Calculated properties

hexagonal Na3Sr3AsSb2 (space group P-62m, no. 189); DFT (PBEsol); energy of formation: -0.84 eV/atom
orthorhombic TaNb2Mo3 (space group Cmmm, no. 65); MACE-MPA-0 (machine-learned potential); energy of formation: -0.14 eV/atom
CsCa4As3 (space group P4/mmm); TPSS (remark: doubtful: it includes the strain energy of another functional's geometry); energy of formation: -0.99 eV/atom
monoclinic Li2InGaSe2Te2 (space group C2, no. 5); r2SCAN+rVV10; energy of formation: -0.87 eV/atom
monoclinic AuBrCl (space group P21/m, no. 11); HSE06+D3(BJ); energy of formation: -0.16 eV/atom
tetragonal Sr2AgAu4Sb3 (space group P-4m2, no. 115); DFT (PBEsol); energy of formation: -0.52 eV/atom
hexagonal V4AuAlC2 (space group P-6m2, no. 187); WC (remark: doubtful: it includes the strain energy of another functional's geometry); energy of formation: -0.53 eV/atom
rhombohedral AgRhSe2 (space group R-3m, no. 166); hybrid DFT (HSE06); energy of formation: -0.41 eV/atom
monoclinic Cu2InGaSe3S (space group Cm, no. 8); DFT (PBEsol); energy of formation: -0.46 eV/atom
rhombohedral Mg3Ga2O6 (space group R3m, no. 160); r2SCAN+D3(BJ)-ATM; energy of formation: -2.51 eV/atom
TaMo3CN (space group Imm2); r2SCAN+SOC; energy of formation: -0.36 eV/atom
rhombohedral ordered HfSi1.5Ge2.5 (space group R3m, no. 160); DFT (r2SCAN); energy of formation: 0.23 eV/atom
rhombohedral cadmium nitride (space group R-3c, no. 167); SevenNet-0 (machine-learned potential); energy of formation: 0.54 eV/atom; vs observed: Cd3N2 (Sc2O3 type, Ia-3): formation enthalpy = 38.6 kcal/mol (298 K)
rhombohedral NaRhSSe (space group R3m, no. 160); DFT (PBEsol); energy of formation: -0.73 eV/atom
tetragonal In2Ga2AlAs5 (space group I-4m2, no. 119); DFT (PBEsol); energy of formation: -0.28 eV/atom
tetragonal Ca2PtIn (space group P4/mmm, no. 123); DFT (LDA); energy of formation: -0.69 eV/atom
Zr4InAl (space group P-6m2); hybrid DFT (HSE06) (remark: doubtful: it includes the strain energy of another functional's geometry); energy of formation: -0.35 eV/atom
trigonal GaAl2NP2 (space group P3m1, no. 156); DFT (r2SCAN); energy of formation: -0.59 eV/atom
cubic aluminum monotelluride (space group Fm-3m, no. 225); rev-vdW-DF2; energy of formation: -0.26 eV/atom
monoclinic Au6P3Te2Se (space group Cm, no. 8); DFT (r2SCAN); energy of formation: 0.10 eV/atom
tetragonal Ti2Bi (space group I4/mmm, no. 139); DFT (PBEsol); energy of formation: -0.20 eV/atom
Be2Mg2OTe3 (space group P-4m2); hybrid DFT (HSE06); energy of formation: -0.73 eV/atom
orthorhombic LaGaAl (space group Amm2, no. 38); optB88-vdW (remark: doubtful: it includes the strain energy of another functional's geometry); energy of formation: -0.62 eV/atom
tetragonal KHI2 (space group I4/mcm, no. 140); hybrid DFT (HSE06); energy of formation: -0.86 eV/atom
monoclinic Te2PtS6 (space group C2/m, no. 12); DFT (r2SCAN) (remark: doubtful: it includes the strain energy of another functional's geometry); energy of formation: -0.10 eV/atom
Sr2RuTlO6 (space group Fm-3m); hybrid DFT (HSE06) (remark: not the ground state); energy of formation: -1.66 eV/atom
monoclinic ordered Mo0.5W0.5Se3 (space group C2/m, no. 12); GAM; energy of formation: 0.23 eV/atom
monoclinic TlFeS2 (space group C2/m, no. 12); AM05 (remark: not the ground state; doubtful: it includes the strain energy of another functional's geometry); energy of formation: -0.35 eV/atom
monoclinic Zn3SiGe2P6 (space group C2, no. 5); PBEsol+D3(BJ) (remark: doubtful: it includes the strain energy of another functional's geometry); energy of formation: -0.17 eV/atom
monoclinic InGa2Te2Se (space group Cm, no. 8); r2SCAN+D3(BJ); energy of formation: -0.48 eV/atom
monoclinic TaAsS (space group P21/c, no. 14); hybrid DFT (HSE06); energy of formation: -0.56 eV/atom
rhombohedral Li3MgZn6Al2 (space group R3m, no. 160); DFT (PBEsol); energy of formation: -0.15 eV/atom